SrMg2Au2In2 in R-3m | PBEsol | volume: 23.6 Å³ per atom
Au2NaK3Sb2 in Pm | PBEsol+D3 | hole mass (harmonic mean over directions): 0.893 m_e